Simulation summary

We ran r2SCAN+rVV10 on HF-loaded (4.1 per nm²) GaN(10-10) with one OH bound to each top Ga and one H bound to each top N (simulation cell with a 0.99 nm² cross-section parallel to the surface) (remark: a rebuilt layer, which a real surface needn't reach; from a provisional projection) and found that its ICOHP(H-N), mean for added H bonded to 1 N is -8.89 eV and its ICOBI_avg (H–N) for added H with 1 H–N bonds is 0.86.